Computed values

Formula; Space group; Case; Method; Remark; Harmonic average of the effective mass of holes over crystal directions [mₑ]
La3LuW6O24 (lanthanum lutetium tungsten oxide); P1; -; DFT-PBEsol; doubtful; 4.146
PbGeI4; C2/m; ultrathin sheet, number of layers: 3; DFT (LDA); doubtful; 1.194
SnGeO3; R-3; sheet, 2 layers; DFT-r2SCAN; -; 1.883
Cd2ZnS2Te; Cm; -; DFT-HSE06; doubtful; 0.580